When the (0001) facet of Ir3Pt (space group P63/mmc) (9.0 Å slab) is calculated with PBEsol, the specific surface energy is 2.2 J/m².

When Ga_P^× (site 2 of 6) in InGa4AlP6 (space group P1) (supercell size: 24 atoms, reference: pure elements) is calculated with PET-OMat-S (machine-learned potential), the E_f is 2.6 eV.

We ran PBEsol on LuLa (space group P-6m2) and found that its electronic density of states near the Fermi level (within about 0.2 eV) is 1.807 states/eV per atom, its average vF is 2.589 10⁵ m/s, its Voigt–Reuss–Hill shear modulus is 17.47 GPa, its Young's modulus E in the Hill approximation is 44.86 GPa, its second-order elastic constant C11 is 54.77 GPa and its second-order elastic constant C12 is 19.83 GPa.

When Sn_In in InScZnO4 (space group R3m) (1 of 4 replaced) is calculated with PBE (remark: doubtful: it includes the strain energy of another functional's geometry), the substitution energy is 0.8 eV.

We ran MACE-MPA-0 (machine-learned potential) on the (101) facet of Y2BiO2 (space group I4/mmm) (11.1 Å slab) and found that its specific surface energy is 0.7 J/m².

When LaPtIn (space group P-62m) is calculated with PBEsol, the cell volume per atom is 23 Å³ per atom.

We ran LDA on the (100) facet of face-centered tetragonal indium (7.7 Å slab) (remark: doubtful) and found that its electronic density of states near the Fermi level (within about 0.2 eV) is 0.366 states/eV per atom.

When the (311) surface of ThB6 (space group Pm-3m) (4.9 Å film) is calculated with r2SCAN+D4, the electronic density of states near the Fermi level (within about 0.2 eV) is 0.247 states/eV per atom.

When the (110) facet of Fe4Ni3 (space group C2/m) (3.9 Å slab) is calculated with RPBE, the net magnetic moment μ is 1.9 μB per atom.

When a sheet of SnSb2Te4 (space group R-3m) (1 layer) is calculated with r2SCAN+rVV10, the theoretical lowest direct band-gap energy E_dir is 0.791 eV.

We ran HSE06 on VSnO4 (space group Cmmm) and found that its theoretical bandgap is 2.7 eV.

When ordered In0.6Al0.4As0.4Sb0.6 (space group Imm2) is calculated with SevenNet-l3i5 (machine-learned potential), the enthalpy of formation is -0.2 eV atom⁻¹.